{"compound": "rutile tin dioxide", "system": "Mg-on-Sn substitution (Mg_Sn), charge 0, spin 1, about C2v symmetry, nucleus: Sn with 6 O at 2.03 to 2.08 Å, 3.58 Å from the atom with the most spin, mean of 4 alike", "method": "DD-PBE0 on HSE06 geometries", "remark": "the isotropic part lacks core polarization", "isotropic ¹¹⁹Sn hyperfine coupling constant A_iso [MHz]": 10.6, "axial component b of the tin-119 hyperfine tensor (A∥ = A_iso + 2b) [MHz]": -0.65}